DFT results

- the gas-phase dissociative ionization e⁻ + Si(OMe)3(StBu) → Si(OMe)3 + StBu⁺ (rearranged) + 2 e⁻: B2GP-PLYP-D3(BJ)//ωB97X-D3(BJ) (remark: not checked against measurements) thermochemical threshold Eth(0 K) 10.39 eV
- CF2OH⁻ formation by electron attachment to gas-phase CF3OH with loss of a neutral fluorine atom, parent molecule: trifluoromethanol: r2SCAN-D4//ωB97X-D3(BJ) (remark: not checked against measurements) thermochemical threshold Eth(0 K) 4.19 eV
- gas-phase reaction e + IO → I⁺ + O + 2e: B2GP-PLYP-D3(BJ)//ωB97X-D3(BJ) (remark: not checked against measurements) thermochemical threshold Eth(0 K) 12.30 eV
- gas-phase dissociative electron attachment e⁻ + OsCp → Os + Cp⁻: PBE0-D3(BJ)//ωB97X-D3(BJ) (remark: not checked against measurements; a structure keeps a stray imaginary mode) thermochemical threshold Eth(0 K) 1.74 eV
- the gas-phase dissociative ionization e⁻ + SeMe(iPr) → Se(iPr)⁺ + CH3 + 2 e⁻: ωB97M-V//ωB97X-D3(BJ) (remark: not checked against measurements) thermochemical threshold Eth(0 K) 11.16 eV
- electron-induced dipolar dissociation of gaseous CFClBr into Br⁻ and CFCl⁺: PBE0-D3(BJ)//ωB97X-D3(BJ) (remark: not checked against measurements) thermochemical threshold Eth(0 K) 8.78 eV
- gas-phase reaction e + RuCl(CO) → Ru(CO) + Cl⁺ + 2e: CCSD(T)//ωB97X-D3(BJ) (remark: not checked against measurements; a ground state's spin is unsure) thermochemical threshold Eth(0 K) 16.53 eV
- gas-phase reaction e + BH2Br → BHBr + H⁺ + 2e: CCSD(T)//ωB97X-D3(BJ) (remark: not checked against measurements) thermochemical threshold Eth(0 K) 18.03 eV
- reaction ZnF2(g) + e⁻ → ZnF(g) + F⁻(g): B2GP-PLYP-D3(BJ)//ωB97X-D3(BJ) (remark: not checked against measurements) thermochemical threshold Eth(0 K) 1.73 eV
- dissociative electron ionisation of an isolated RhOBr2 molecule into RhOBr⁺, atomic bromine and 2 outgoing electrons: r2SCAN-D4//ωB97X-D3(BJ) (remark: not checked against measurements; a ground state's spin is unsure) thermochemical threshold Eth(0 K) 12.23 eV
- the gas-phase dissociative electron attachment e⁻ + MoO(OMe)2 → MoO(OMe) + OCH3⁻: B2GP-PLYP-D3(BJ)//ωB97X-D3(BJ) (remark: not checked against measurements; a ground state's spin is unsure) thermochemical threshold Eth(0 K) 2.53 eV
- the gas-phase dissociative ionization e⁻ + Se(vinyl) → Se⁺ + C2H3 + 2 e⁻: CCSD(T)//ωB97X-D3(BJ) (remark: not checked against measurements) thermochemical threshold Eth(0 K) 12.72 eV
- gas-phase dissociative ionization e⁻ + SiCl(OMe)2 → Si(OMe)2⁺ + Cl + 2 e⁻: PBE0-D3(BJ)//ωB97X-D3(BJ) (remark: not checked against measurements) thermochemical threshold Eth(0 K) 11.31 eV
- the gas-phase dissociative ionization e⁻ + WH2Cl → WHCl + H⁺ + 2 e⁻: PBE0-D3(BJ)//ωB97X-D3(BJ) (remark: not checked against measurements) thermochemical threshold Eth(0 K) 16.50 eV
- the gas-phase ion-pair formation e⁻ + AlCl3 → AlCl2⁺ + Cl⁻ + e⁻: PBE0-D3(BJ)//ωB97X-D3(BJ) (remark: not checked against measurements) thermochemical threshold Eth(0 K) 9.23 eV
- gas-phase dissociative electron attachment e⁻ + SiEtF2 → SiF2⁻ + C2H5: CCSD(T)//ωB97X-D3(BJ) (remark: not checked against measurements) thermochemical threshold Eth(0 K) 1.34 eV
- dissociative electron ionisation of an isolated RhFCl2 molecule into RhFCl⁺, atomic chlorine and 2 outgoing electrons: r2SCAN-D4//ωB97X-D3(BJ) (remark: not checked against measurements; a ground state's spin is unsure) thermochemical threshold Eth(0 K) 12.82 eV
- the gas-phase dissociative ionization e⁻ + SbH2(NEtMe) → SbH(NEtMe) + H⁺ + 2 e⁻: ωB97M-V//ωB97X-D3(BJ) (remark: not checked against measurements) thermochemical threshold Eth(0 K) 16.09 eV
- gas-phase dissociative electron attachment e⁻ + AlMe3(C2H4) → AlMe3⁻ + C2H4: PBE0-D3(BJ)//ωB97X-D3(BJ) (remark: not checked against measurements) thermochemical threshold Eth(0 K) 0.33 eV
- TaCl(g) + e⁻ → Ta⁻(g) + Cl(g): CCSD(T)//ωB97X-D3(BJ) (remark: not checked against measurements; includes a large, rough spin-orbit shift; a ground state's spin is unsure; an atom's spin-orbit lowering may be too small) thermochemical threshold Eth(0 K) 4.31 eV
- the gas-phase dissociative ionization e⁻ + In(MeCp)Me2 → In(MeCp)Me + CH3⁺ + 2 e⁻: PBE0-D3(BJ)//ωB97X-D3(BJ) (remark: not checked against measurements) thermochemical threshold Eth(0 K) 12.42 eV
- SnH2(NiPr2)⁻ formation by electron attachment to gas-phase SnH3(NiPr2) with loss of a neutral hydrogen atom: PBE0-D3(BJ)//ωB97X-D3(BJ) (remark: not checked against measurements) thermochemical threshold Eth(0 K) 1.08 eV
- gas-phase dissociative electron attachment e⁻ + SbH2(iPr) → SbH2⁻ + iPr: PBE0-D3(BJ)//ωB97X-D3(BJ) (remark: not checked against measurements) thermochemical threshold Eth(0 K) 0.74 eV
- gas-phase electron-impact dissociative ionization BO + e⁻ → B⁺ + O + 2e⁻: ωB97M-V//ωB97X-D3(BJ) (remark: not checked against measurements) thermochemical threshold Eth(0 K) 16.51 eV